Relaxed structures from a DFT study of a neutral N atom on Si's site in clean Si(001)-2×1, strained by −3.0% in its plane

They can include metastable forms and reference structures, such as a clean host or a free molecule. Learned potentials proposed many of the starting structures, and made any amorphous part.

A slab (H32NSi223, net moment 1 μB), relaxed in r2SCAN+rVV10 with the first 64 atoms held:
256
Lattice="14.9135 0 0 0 14.9135 0 0 0 32.5" pbc="T T F"
H 1.111 1.864 6
H 2.618 1.864 6
H 4.839 1.864 6
H 6.346 1.864 6
H 8.568 1.864 6
H 10.074 1.864 6
H 12.296 1.864 6
H 13.803 1.864 6
H 1.111 5.593 6
H 2.618 5.593 6
H 4.839 5.593 6
H 6.346 5.593 6
H 8.568 5.593 6
H 10.074 5.593 6
H 12.296 5.593 6
H 13.803 5.593 6
H 1.111 9.321 6
H 2.618 9.321 6
H 4.839 9.321 6
H 6.346 9.321 6
H 8.568 9.321 6
H 10.074 9.321 6
H 12.296 9.321 6
H 13.803 9.321 6
H 1.111 13.049 6
H 2.618 13.049 6
H 4.839 13.049 6
H 6.346 13.049 6
H 8.568 13.049 6
H 10.074 13.049 6
H 12.296 13.049 6
H 13.803 13.049 6
Si 0 1.864 6.993
Si 3.728 1.864 6.993
Si 7.457 1.864 6.993
Si 11.185 1.864 6.993
Si 0 5.593 6.993
Si 3.728 5.593 6.993
Si 7.457 5.593 6.993
Si 11.185 5.593 6.993
Si 0 9.321 6.993
Si 3.728 9.321 6.993
Si 7.457 9.321 6.993
Si 11.185 9.321 6.993
Si 0 13.049 6.993
Si 3.728 13.049 6.993
Si 7.457 13.049 6.993
Si 11.185 13.049 6.993
Si 0 0 8.38
Si 3.728 0 8.38
Si 7.457 0 8.38
Si 11.185 0 8.38
Si 0 3.728 8.38
Si 3.728 3.728 8.38
Si 7.457 3.728 8.38
Si 11.185 3.728 8.38
Si 0 7.457 8.38
Si 3.728 7.457 8.38
Si 7.457 7.457 8.38
Si 11.185 7.457 8.38
Si 0 11.185 8.38
Si 3.728 11.185 8.38
Si 7.457 11.185 8.38
Si 11.185 11.185 8.38
Si 1.864 0 9.763
Si 5.593 -0.001 9.773
Si 9.321 0 9.763
Si 1.864 3.728 9.763
Si 5.592 3.728 9.772
Si 9.321 3.728 9.763
Si 13.049 3.728 9.772
Si 1.864 7.457 9.763
Si 5.593 7.458 9.772
Si 9.321 7.457 9.763
Si 13.049 7.457 9.772
Si 1.864 11.185 9.763
Si 5.592 11.187 9.773
Si 9.321 11.186 9.763
Si 13.049 11.19 9.774
Si 13.049 14.909 9.774
Si 1.864 1.863 11.148
Si 9.321 1.863 11.148
Si 1.863 5.593 11.147
Si 9.322 5.593 11.147
Si 1.864 9.322 11.148
Si 9.322 9.322 11.148
Si 1.865 13.049 11.148
Si 9.32 13.05 11.148
Si 5.593 1.863 11.164
Si 13.049 1.861 11.161
Si 5.593 5.593 11.163
Si 13.049 5.593 11.163
Si 5.593 9.323 11.164
Si 13.049 9.324 11.161
Si 5.593 13.049 11.168
Si 13.049 13.049 11.176
Si 0.007 1.861 12.543
Si 3.719 1.862 12.544
Si 7.467 1.862 12.544
Si 11.178 1.86 12.542
Si 0.009 5.593 12.544
Si 3.718 5.593 12.543
Si 7.467 5.592 12.543
Si 11.176 5.592 12.544
Si 0.007 9.325 12.542
Si 3.718 9.323 12.544
Si 7.467 9.323 12.544
Si 11.178 9.324 12.543
Si 3.717 13.049 12.548
Si 7.468 13.05 12.548
Si 11.168 13.048 12.553
Si 0.017 13.051 12.553
Si 0.019 0.004 13.942
Si 3.706 0 13.938
Si 7.472 0.001 13.938
Si 11.162 0.002 13.94
Si 0.017 3.726 13.929
Si 3.716 3.728 13.93
Si 7.478 3.727 13.931
Si 11.177 3.724 13.928
Si 0.008 7.461 13.928
Si 3.707 7.458 13.931
Si 7.469 7.457 13.93
Si 11.168 7.46 13.929
Si 0.023 11.183 13.94
Si 3.713 11.184 13.938
Si 7.479 11.185 13.938
Si 11.166 11.181 13.942
Si 5.588 -0.001 15.292
Si 1.866 3.726 15.346
Si 5.597 3.727 15.287
Si 9.33 3.721 15.346
Si 13.054 3.725 15.29
Si 1.855 7.464 15.346
Si 5.588 7.458 15.287
Si 9.319 7.46 15.346
Si 13.045 7.46 15.29
Si 5.598 11.186 15.292
Si 13.053 11.195 15.293
Si 13.046 14.904 15.293
Si 1.865 0.014 15.371
Si 9.314 0.006 15.366
Si 1.871 11.18 15.366
Si 9.32 11.171 15.371
Si 5.593 1.865 16.668
Si 13.054 1.855 16.661
Si 1.848 5.595 16.734
Si 5.593 5.593 16.66
Si 9.337 5.59 16.734
Si 13.049 5.593 16.663
Si 5.592 9.32 16.668
Si 13.045 9.331 16.661
Si 5.593 13.049 16.669
Si 13.049 13.049 16.687
Si 1.882 1.885 16.777
Si 9.315 1.875 16.771
Si 1.87 9.31 16.771
Si 9.303 9.3 16.778
Si 9.335 13.047 16.757
Si 1.85 13.052 16.757
Si 11.237 1.85 18.095
Si 3.8 1.895 18.132
Si 7.395 1.875 18.118
Si 14.871 1.858 18.098
Si 3.754 5.601 18.068
Si 7.431 5.584 18.068
Si 11.231 5.594 18.096
Si 14.868 5.591 18.096
Si 3.79 9.31 18.117
Si 7.385 9.29 18.132
Si 11.228 9.327 18.098
Si 14.862 9.336 18.095
Si 7.425 13.041 18.086
Si 11.232 13.047 18.127
Si 3.76 13.058 18.086
Si 14.867 13.052 18.127
Si 3.805 0.006 19.48
Si 11.283 0.004 19.515
Si 14.873 0.011 19.512
Si 11.254 3.718 19.467
Si 14.821 3.72 19.48
Si 3.807 3.79 19.516
Si 7.356 3.764 19.504
Si 3.829 7.421 19.503
Si 7.378 7.395 19.516
Si 11.278 7.465 19.48
Si 14.844 7.468 19.467
Si 3.752 11.195 19.472
Si 7.38 11.18 19.48
Si 11.226 11.174 19.512
Si 14.816 11.181 19.515
Si 7.433 14.904 19.472
Si 1.845 3.72 20.719
Si 9.316 3.683 20.702
Si 1.87 7.502 20.701
Si 9.34 7.464 20.72
Si 1.896 0.02 20.774
Si 1.838 11.206 20.767
Si 9.29 11.165 20.773
Si 9.347 14.893 20.767
Si 5.627 0.03 20.944
Si 5.558 11.156 20.944
Si 13.085 0.021 21.036
Si 13.026 3.73 21.001
Si 13.072 7.455 21.001
Si 13.013 11.164 21.036
Si 5.585 3.969 21.074
Si 5.6 7.216 21.074
Si 1.927 5.619 22.004
Si 9.26 5.566 22.006
Si 1.9 1.892 22.142
Si 9.328 1.852 22.118
Si 1.858 9.333 22.117
Si 9.285 9.293 22.142
Si 9.323 13.031 22.139
Si 1.862 13.068 22.139
N 5.592 5.593 22.185
Si 5.609 1.939 22.348
Si 5.577 9.246 22.347
Si 13.049 5.593 22.425
Si 5.593 13.049 22.393
Si 13.049 13.049 22.437
Si 13.059 1.901 22.473
Si 13.039 9.285 22.474
Si 7.262 5.498 23.285
Si 3.923 5.685 23.283
Si 7.532 1.998 23.648
Si 0.199 5.505 23.621
Si 10.987 5.68 23.622
Si 3.654 9.186 23.647
Si 3.712 1.679 23.67
Si 11.053 1.775 23.724
Si 0.155 2.035 23.724
Si 11.03 9.15 23.724
Si 0.131 9.411 23.725
Si 7.473 9.505 23.67
Si 0.103 12.95 23.714
Si 7.547 12.961 23.685
Si 3.638 13.138 23.685
Si 11.082 13.149 23.714
Si 2.983 3.759 24.221
Si 8.203 7.425 24.221
Si 1.015 0.024 24.446
Si 10.029 3.748 24.406
Si 1.157 7.438 24.402
Si 10.17 11.161 24.445
Si 8.431 0.036 24.452
Si 2.754 11.149 24.451
Si 7.738 3.88 25.031
Si 3.448 7.304 25.03
Si 10.627 0.002 25.227
Si 0.817 3.82 25.167
Si 10.369 7.366 25.167
Si 0.558 11.184 25.227
Si 7.96 11.21 25.227
Si 3.224 14.888 25.227

A slab (H32NSi223, net moment 1 μB), relaxed in r2SCAN+rVV10 with the first 64 atoms held:
256
Lattice="14.9135 0 0 0 14.9135 0 0 0 32.5" pbc="T T F"
H 1.111 1.864 6
H 2.618 1.864 6
H 4.839 1.864 6
H 6.346 1.864 6
H 8.568 1.864 6
H 10.074 1.864 6
H 12.296 1.864 6
H 13.803 1.864 6
H 1.111 5.593 6
H 2.618 5.593 6
H 4.839 5.593 6
H 6.346 5.593 6
H 8.568 5.593 6
H 10.074 5.593 6
H 12.296 5.593 6
H 13.803 5.593 6
H 1.111 9.321 6
H 2.618 9.321 6
H 4.839 9.321 6
H 6.346 9.321 6
H 8.568 9.321 6
H 10.074 9.321 6
H 12.296 9.321 6
H 13.803 9.321 6
H 1.111 13.049 6
H 2.618 13.049 6
H 4.839 13.049 6
H 6.346 13.049 6
H 8.568 13.049 6
H 10.074 13.049 6
H 12.296 13.049 6
H 13.803 13.049 6
Si 0 1.864 6.993
Si 3.728 1.864 6.993
Si 7.457 1.864 6.993
Si 11.185 1.864 6.993
Si 0 5.593 6.993
Si 3.728 5.593 6.993
Si 7.457 5.593 6.993
Si 11.185 5.593 6.993
Si 0 9.321 6.993
Si 3.728 9.321 6.993
Si 7.457 9.321 6.993
Si 11.185 9.321 6.993
Si 0 13.049 6.993
Si 3.728 13.049 6.993
Si 7.457 13.049 6.993
Si 11.185 13.049 6.993
Si 0 0 8.38
Si 3.728 0 8.38
Si 7.457 0 8.38
Si 11.185 0 8.38
Si 0 3.728 8.38
Si 3.728 3.728 8.38
Si 7.457 3.728 8.38
Si 11.185 3.728 8.38
Si 0 7.457 8.38
Si 3.728 7.457 8.38
Si 7.457 7.457 8.38
Si 11.185 7.457 8.38
Si 0 11.185 8.38
Si 3.728 11.185 8.38
Si 7.457 11.185 8.38
Si 11.185 11.185 8.38
Si 1.864 0 9.763
Si 5.592 -0.001 9.773
Si 9.321 0 9.763
Si 1.864 3.728 9.763
Si 5.593 3.727 9.772
Si 9.321 3.728 9.763
Si 13.049 3.728 9.772
Si 1.864 7.457 9.763
Si 5.592 7.458 9.772
Si 9.321 7.457 9.763
Si 13.049 7.457 9.772
Si 1.864 11.186 9.763
Si 5.593 11.186 9.773
Si 9.321 11.185 9.763
Si 13.049 11.19 9.774
Si 13.049 14.909 9.774
Si 1.864 1.863 11.147
Si 9.321 1.863 11.148
Si 1.864 5.593 11.147
Si 9.322 5.593 11.147
Si 1.864 9.322 11.148
Si 9.321 9.322 11.147
Si 1.865 13.05 11.148
Si 9.32 13.049 11.148
Si 5.593 1.862 11.164
Si 13.049 1.861 11.161
Si 5.593 5.593 11.163
Si 13.049 5.593 11.163
Si 5.593 9.323 11.165
Si 13.05 9.324 11.161
Si 5.593 13.049 11.168
Si 13.049 13.049 11.176
Si 0.007 1.86 12.542
Si 3.718 1.863 12.544
Si 7.467 1.862 12.545
Si 11.178 1.862 12.543
Si 0.009 5.592 12.544
Si 3.719 5.593 12.543
Si 7.467 5.592 12.543
Si 11.176 5.593 12.544
Si 0.008 9.323 12.543
Si 3.718 9.324 12.545
Si 7.467 9.323 12.544
Si 11.178 9.325 12.542
Si 7.468 13.048 12.548
Si 3.718 13.05 12.548
Si 0.017 13.047 12.553
Si 11.168 13.052 12.553
Si 0.023 0.001 13.939
Si 3.713 0.001 13.938
Si 7.479 -0.001 13.938
Si 11.166 0.005 13.942
Si 0.009 3.724 13.928
Si 3.707 3.728 13.931
Si 7.469 3.727 13.93
Si 11.168 3.726 13.929
Si 0.017 7.459 13.929
Si 3.716 7.458 13.93
Si 7.478 7.457 13.931
Si 11.176 7.461 13.928
Si 0.019 11.18 13.942
Si 3.706 11.186 13.938
Si 7.472 11.184 13.938
Si 11.162 11.184 13.94
Si 5.598 -0.001 15.292
Si 1.855 3.721 15.347
Si 5.587 3.727 15.287
Si 9.319 3.726 15.347
Si 13.045 3.725 15.29
Si 1.866 7.459 15.347
Si 5.598 7.458 15.286
Si 9.33 7.464 15.347
Si 13.053 7.46 15.29
Si 5.588 11.186 15.292
Si 13.046 11.195 15.292
Si 13.053 14.904 15.292
Si 1.87 0.006 15.366
Si 9.32 0.014 15.371
Si 1.866 11.171 15.371
Si 9.315 11.179 15.366
Si 5.592 1.865 16.668
Si 13.045 1.855 16.66
Si 1.849 5.59 16.734
Si 5.592 5.593 16.66
Si 9.336 5.595 16.735
Si 13.049 5.593 16.664
Si 5.594 9.32 16.668
Si 13.054 9.33 16.66
Si 5.592 13.049 16.668
Si 13.049 13.049 16.687
Si 1.87 1.875 16.771
Si 9.303 1.885 16.778
Si 1.882 9.3 16.778
Si 9.315 9.31 16.771
Si 1.85 13.047 16.757
Si 9.335 13.052 16.757
Si 3.789 1.875 18.117
Si 7.384 1.897 18.132
Si 11.228 1.858 18.098
Si 14.861 1.851 18.095
Si 3.754 5.584 18.069
Si 7.431 5.601 18.069
Si 11.231 5.59 18.096
Si 14.868 5.595 18.096
Si 3.801 9.289 18.131
Si 7.396 9.31 18.118
Si 11.238 9.334 18.095
Si 14.87 9.327 18.097
Si 3.76 13.041 18.086
Si 14.867 13.047 18.127
Si 7.424 13.058 18.085
Si 11.232 13.051 18.127
Si 7.379 0.006 19.479
Si 11.226 0.012 19.511
Si 14.816 0.005 19.514
Si 11.277 3.72 19.481
Si 14.844 3.718 19.467
Si 3.831 3.763 19.503
Si 7.377 3.791 19.517
Si 3.808 7.395 19.517
Si 7.355 7.421 19.505
Si 11.254 7.467 19.467
Si 14.821 7.465 19.481
Si 3.806 11.179 19.479
Si 7.432 11.195 19.472
Si 11.282 11.18 19.514
Si 14.873 11.173 19.511
Si 3.753 14.904 19.472
Si 1.87 3.685 20.7
Si 9.34 3.719 20.721
Si 1.845 7.468 20.72
Si 9.316 7.5 20.702
Si 9.289 0.019 20.771
Si 1.896 11.165 20.771
Si 9.346 11.204 20.766
Si 1.838 14.896 20.766
Si 5.558 0.029 20.944
Si 5.627 11.156 20.944
Si 13.014 0.022 21.034
Si 13.072 3.731 21.001
Si 13.027 7.454 21.001
Si 13.085 11.163 21.034
Si 5.598 3.971 21.076
Si 5.586 7.215 21.077
Si 1.924 5.568 22.003
Si 9.264 5.617 22.007
Si 1.857 1.855 22.118
Si 9.284 1.889 22.142
Si 1.901 9.296 22.144
Si 9.329 9.331 22.117
Si 1.863 13.032 22.135
Si 9.323 13.067 22.135
N 5.591 5.592 22.183
Si 5.577 1.94 22.349
Si 13.049 5.592 22.427
Si 5.61 9.246 22.35
Si 5.593 13.05 22.39
Si 13.049 13.049 22.435
Si 13.038 1.901 22.473
Si 13.06 9.284 22.473
Si 3.921 5.499 23.282
Si 7.265 5.69 23.285
Si 3.653 2.004 23.649
Si 10.987 5.508 23.622
Si 0.2 5.676 23.619
Si 7.534 9.182 23.649
Si 7.473 1.679 23.669
Si 0.13 1.772 23.726
Si 11.03 2.038 23.726
Si 0.154 9.145 23.728
Si 11.054 9.411 23.724
Si 3.714 9.509 23.67
Si 3.639 12.963 23.682
Si 11.082 12.955 23.711
Si 0.104 13.142 23.71
Si 7.547 13.138 23.683
Si 8.203 3.76 24.22
Si 2.984 7.429 24.218
Si 2.756 0.04 24.449
Si 10.168 0.029 24.445
Si 1.154 3.745 24.411
Si 10.035 7.439 24.419
Si 8.431 11.147 24.449
Si 1.018 11.155 24.444
Si 3.444 3.886 25.032
Si 7.743 7.303 25.035
Si 10.369 3.822 25.167
Si 0.819 7.359 25.166
Si 3.227 11.214 25.226
Si 10.628 11.187 25.222
Si 0.558 14.909 25.223
Si 7.959 14.888 25.226

A slab (H32NSi223, net moment 1 μB), relaxed in r2SCAN+rVV10 with the first 64 atoms held:
256
Lattice="14.9135 0 0 0 14.9135 0 0 0 32.5" pbc="T T F"
H 1.111 1.864 6
H 2.618 1.864 6
H 4.839 1.864 6
H 6.346 1.864 6
H 8.568 1.864 6
H 10.074 1.864 6
H 12.296 1.864 6
H 13.803 1.864 6
H 1.111 5.593 6
H 2.618 5.593 6
H 4.839 5.593 6
H 6.346 5.593 6
H 8.568 5.593 6
H 10.074 5.593 6
H 12.296 5.593 6
H 13.803 5.593 6
H 1.111 9.321 6
H 2.618 9.321 6
H 4.839 9.321 6
H 6.346 9.321 6
H 8.568 9.321 6
H 10.074 9.321 6
H 12.296 9.321 6
H 13.803 9.321 6
H 1.111 13.049 6
H 2.618 13.049 6
H 4.839 13.049 6
H 6.346 13.049 6
H 8.568 13.049 6
H 10.074 13.049 6
H 12.296 13.049 6
H 13.803 13.049 6
Si 0 1.864 6.993
Si 3.728 1.864 6.993
Si 7.457 1.864 6.993
Si 11.185 1.864 6.993
Si 0 5.593 6.993
Si 3.728 5.593 6.993
Si 7.457 5.593 6.993
Si 11.185 5.593 6.993
Si 0 9.321 6.993
Si 3.728 9.321 6.993
Si 7.457 9.321 6.993
Si 11.185 9.321 6.993
Si 0 13.049 6.993
Si 3.728 13.049 6.993
Si 7.457 13.049 6.993
Si 11.185 13.049 6.993
Si 0 0 8.38
Si 3.728 0 8.38
Si 7.457 0 8.38
Si 11.185 0 8.38
Si 0 3.728 8.38
Si 3.728 3.728 8.38
Si 7.457 3.728 8.38
Si 11.185 3.728 8.38
Si 0 7.457 8.38
Si 3.728 7.457 8.38
Si 7.457 7.457 8.38
Si 11.185 7.457 8.38
Si 0 11.185 8.38
Si 3.728 11.185 8.38
Si 7.457 11.185 8.38
Si 11.185 11.185 8.38
Si 5.593 -0.001 9.772
Si 9.321 0.001 9.763
Si 1.864 3.728 9.764
Si 5.593 3.728 9.772
Si 9.321 3.727 9.763
Si 13.049 3.727 9.772
Si 1.864 7.457 9.764
Si 5.593 7.458 9.772
Si 9.321 7.458 9.763
Si 13.049 7.458 9.772
Si 1.864 11.187 9.764
Si 5.593 11.187 9.772
Si 9.321 11.185 9.763
Si 13.048 11.19 9.773
Si 1.865 14.911 9.765
Si 13.048 14.909 9.772
Si 1.865 1.862 11.148
Si 9.322 1.863 11.148
Si 1.863 5.592 11.149
Si 9.321 5.593 11.145
Si 1.864 9.323 11.148
Si 9.322 9.322 11.149
Si 9.319 13.049 11.145
Si 5.596 1.863 11.163
Si 13.049 1.86 11.161
Si 5.594 5.593 11.162
Si 13.047 5.592 11.162
Si 5.596 9.323 11.163
Si 13.049 9.325 11.161
Si 1.865 13.049 11.154
Si 5.594 13.05 11.167
Si 13.042 13.05 11.173
Si 0.007 1.858 12.542
Si 3.723 1.862 12.541
Si 7.468 1.861 12.547
Si 11.178 1.86 12.544
Si 0.005 5.592 12.543
Si 3.721 5.592 12.543
Si 7.468 5.592 12.542
Si 11.174 5.593 12.544
Si 0.007 9.327 12.542
Si 3.722 9.324 12.541
Si 7.468 9.323 12.547
Si 11.178 9.326 12.544
Si 7.47 13.049 12.547
Si 0.006 13.05 12.549
Si 3.724 13.05 12.551
Si 11.162 13.05 12.555
Si 0.012 0 13.941
Si 3.718 0.003 13.939
Si 11.154 0.003 13.943
Si 0.012 3.722 13.926
Si 3.72 3.725 13.928
Si 7.48 3.727 13.931
Si 11.175 3.725 13.929
Si 0.004 7.462 13.925
Si 3.712 7.46 13.928
Si 7.47 7.456 13.932
Si 11.166 7.461 13.928
Si 0.015 11.187 13.94
Si 3.724 11.183 13.939
Si 7.484 11.187 13.939
Si 11.162 11.183 13.945
Si 7.475 14.911 13.939
Si 1.864 3.721 15.334
Si 5.601 3.722 15.288
Si 9.331 3.722 15.349
Si 13.051 3.728 15.293
Si 1.854 7.465 15.334
Si 5.59 7.453 15.29
Si 9.319 7.461 15.349
Si 13.04 7.464 15.291
Si 5.608 11.181 15.298
Si 13.045 11.196 15.298
Si 5.599 14.909 15.301
Si 13.037 14.911 15.293
Si 1.867 0.001 15.355
Si 9.31 0.012 15.378
Si 1.872 11.192 15.351
Si 9.319 11.171 15.379
Si 1.866 1.868 16.75
Si 5.614 1.863 16.676
Si 13.026 1.86 16.668
Si 1.849 5.593 16.714
Si 5.589 5.586 16.662
Si 9.34 5.592 16.735
Si 13.05 5.598 16.665
Si 1.856 9.324 16.741
Si 5.609 9.313 16.675
Si 13.018 9.33 16.668
Si 5.602 13.043 16.678
Si 13.063 13.057 16.686
Si 9.302 1.884 16.786
Si 9.296 9.297 16.787
Si 9.341 13.048 16.764
Si 1.886 13.053 16.76
Si 3.785 1.85 18.085
Si 11.215 1.874 18.122
Si 14.858 1.861 18.076
Si 3.74 5.581 18.06
Si 7.434 5.578 18.065
Si 11.233 5.602 18.101
Si 14.877 5.605 18.085
Si 3.773 9.324 18.073
Si 11.207 9.319 18.126
Si 14.852 9.353 18.072
Si 3.788 13.041 18.122
Si 7.431 13.034 18.098
Si 11.246 13.06 18.123
Si 14.898 13.07 18.109
Si 7.4 1.898 18.163
Si 7.394 9.261 18.164
Si 14.801 3.723 19.449
Si 3.797 7.45 19.434
Si 14.834 7.493 19.444
Si 3.844 0.005 19.498
Si 11.291 0.013 19.52
Si 14.903 0.025 19.499
Si 3.776 3.721 19.453
Si 11.215 3.75 19.502
Si 7.367 7.352 19.549
Si 11.244 7.45 19.516
Si 3.791 11.159 19.495
Si 7.4 11.168 19.491
Si 11.243 11.192 19.51
Si 14.848 11.201 19.487
Si 7.445 14.898 19.484
Si 7.341 3.8 19.552
Si 1.824 3.685 20.676
Si 1.861 7.522 20.669
Si 1.923 0.034 20.773
Si 9.293 3.761 20.788
Si 9.318 7.4 20.8
Si 1.857 11.183 20.76
Si 9.314 11.183 20.781
Si 9.358 14.89 20.78
Si 5.666 0.043 20.986
Si 13.115 0.04 21.013
Si 13.027 3.76 20.988
Si 5.489 3.997 21.04
Si 5.512 7.144 21.015
Si 13.078 7.484 20.99
Si 5.603 11.087 20.983
Si 13.055 11.212 21.002
Si 1.85 5.606 21.913
N 5.213 5.579 21.881
Si 9.349 1.868 22.095
Si 1.906 9.32 22.144
Si 9.351 9.294 22.107
Si 1.887 13.06 22.101
Si 1.928 1.899 22.167
Si 9.331 5.572 22.243
Si 9.339 13.036 22.184
Si 13.113 1.921 22.436
Si 5.652 1.986 22.385
Si 13.092 5.626 22.418
Si 5.654 9.127 22.37
Si 13.121 9.347 22.427
Si 5.623 13.013 22.392
Si 13.073 13.084 22.43
Si 3.857 5.614 23.087
Si 11.1 1.851 23.635
Si 0.218 5.564 23.575
Si 11.126 9.291 23.647
Si 3.652 13.075 23.649
Si 3.763 1.643 23.71
Si 7.615 1.929 23.674
Si 0.167 2.097 23.749
Si 3.728 9.119 23.674
Si 7.612 9.273 23.672
Si 7.542 12.839 23.739
Si 0.144 13.005 23.677
Si 11.165 5.797 23.773
Si 0.16 9.48 23.763
Si 11.129 13.245 23.751
Si 7.706 5.322 23.982
Si 2.984 3.723 24.158
Si 1.204 7.495 24.334
Si 1.042 0.084 24.433
Si 2.79 11.079 24.443
Si 10.197 11.257 24.434
Si 8.466 14.83 24.42
Si 10.221 3.823 24.512
Si 8.591 7.36 24.558
Si 3.477 7.171 24.934
Si 0.845 3.901 25.148
Si 10.656 0.116 25.212
Si 7.999 11.058 25.215
Si 0.597 11.258 25.235
Si 3.244 14.824 25.213
Si 10.798 7.593 25.264
Si 8.079 3.515 25.42
